First-principles data

formula & symmetry & system & measured & method & remark & result \\
\hline
SnHfZn2O6 & R3, no. 146 & under biaxial strain of -2% in the (0001) plane & - & PBEsol & - & cell volume per atom 11 Å3/atom \\
CdZnTe2 & P3m1 & +1.5% biaxial strain in the (0001) plane & - & mBJ & - & calculated VBM–CBM gap 1.8 eV \\
LaYAl2O6 & I-42m & -3% biaxial strain in the (001) plane & - & PBE & - & lattice parameter a 5.158 Å; c lattice constant 7.788 Å; crystal density 6.056 g/cm3; mean nearest-neighbour distance 1.994 Å; minimum first-shell coordination distance d_min of Y 2.344 Å; maximum first-shell bond length around yttrium 2.344 Å \\
CaFCl & P4/nmm & on the lattice of SrFCl & - & PBE & without LO-TO splitting & highest Γ-point phonon frequency 287 cm-1 \\
ScGe2SbTe5 & P3m1, no. 156 & - & - & LDA & - & calculated Eg (direct) 0.445 eV \\
Ta3WSe5Te3 & P3m1, no. 156 & - & - & rVV10 & - & E_form -0.5 eV/atom \\
IrRu & P4/mmm, no. 123 & under +0.75% shear between [001] and [110] & - & MACE-MPA-0 (machine-learned potential) & - & total energy per atom referenced to zero strain 0.737 meV per atom; σ_shear 2.208 GPa \\
Ti2CaGeO6 & Fm-3m, no. 225 & - & - & LDA & doubtful: it includes the strain energy of another functional's geometry & E_form -2.9 eV/atom \\
Mg4GeSiO8 & C2/m & - & - & PBE & - & total (electronic + ionic) dielectric constant 11 \\
GeSi2O6 & C222 & -2.25% biaxial strain in the (001) plane & - & LDA & - & cell volume per atom 14 Å3/atom \\
Sr2SnZrO6 & Amm2 & at 2 GPa & - & PBE & - & cell volume per atom 14 Å3/atom \\
rock-salt InN & Fm-3m & - & InN (wurtzite, P63mc): Debye temperature = 660 K (calorimetric, calorimetry) & PBEsol & - & aggregate compressional wave velocity VP 6.144 km s⁻¹; transverse acoustic velocity vT in polycrystalline form 3.574 km s⁻¹; θD from the mean sound velocity 504.8 K \\
alpha-quartz SiO2 & - & - & - & PET-OMat-S+D3(BJ) (machine-learned potential) & - & softest optical mode frequency at q = 0 (negative if unstable) 125.0 cm-1 \\
LiBi & P4/mmm & +2.4% uniaxial strain along [100] & - & r²SCAN & doubtful: the k-mesh, or the interpolation on it, may be too coarse & softest optical mode frequency at q = 0 (negative if unstable) 160.3 cm-1 \\
hcp Rh & - & - & - & PBE & without LO-TO splitting & highest Γ-point phonon frequency 238 cm-1 \\
RbK3Dy2Co & Cmcm & - & - & PBE & - & E_form 0.5 eV/atom \\
O3-NaCrO2 & R-3m & - & - & PBEsol & not the ground state & total magnetic moment per atom 0.8 μB per atom \\
Pb2RbPBr2 & P-6m2, no. 187 & under biaxial strain of -2% in the (0001) plane & - & r²SCAN & - & softest optical mode frequency at q = 0 (negative if unstable) 39.44 cm-1 \\
layered RhLiO2 & R-3m, no. 166 & - & - & HSE03 & - & calculated VBM–CBM gap 3.1 eV \\
Al6Co2RhRu3 & Cmmm, no. 65 & under biaxial strain of +1.6% in the (001) plane & - & r²SCAN & - & maximum first-shell bond length around cobalt 2.548 Å; (001) out-of-plane strain -1.025 % \\
MoV2NbS6 & R3, no. 146 & - & - & BLYP & doubtful: it relaxed to a cell whose proportions differ from the given one's by over 8% & total magnetic moment per atom 0.3 μB per atom \\
zinc-blende BP & - & under biaxial strain of +2.25% in the (001) plane & unstrained BP (zinc blende, F-43m): band gap = 2.0 eV & r2SCAN+D3(BJ)-ATM & - & calculated VBM–CBM gap 1.0 eV \\
CoTe & P63/mmc, no. 194 & - & a = 3.89 Å (NiAs type, nominal composition), density = 8.77 g/cm³ (B8) & PBEsol & - & lattice parameter a 3.851 Å; c lattice constant 5.203 Å; crystal density 9.270 g/cm3; mean nearest-neighbour distance 2.576 Å \\
AlInPAs & Pm, no. 6 & +3% strain along the [010] axis, no transverse cell relaxation & - & PET-OMAD-S+D3(BJ) (machine-learned potential) & - & total energy per atom referenced to zero strain 7.492 meV per atom; σ (uniaxial, tension positive) 3.376 GPa \\